Simulation summary

Task: estimate the optB88-vdW//r2SCAN+rVV10 result for the reaction O-[C3H9Si]* + Ru(dmpd)2 → O-Ru(dmpd)* + [C3H9Si]dmpd (Ru(dmpd)2 = bis(2,4-dimethylpentadienyl)ruthenium) at a full inhibitor layer of (dimethylamino)trimethylsilane (bound by SiMe3(NMe2) + H* → SiC3H9* + C2H7N; 2.8 per nm²) on amorphous SiO2 with 4.1 OH/nm² (1.45 nm² supercell) (remark: not checked against measurements; from a constrained structure, not a true saddle; one patch of a glass that a learned potential made; the slab has a lower form).
Answer: ETS − E(separated reactants) 3.80 eV and reaction barrier from the adsorbed state 4.64 eV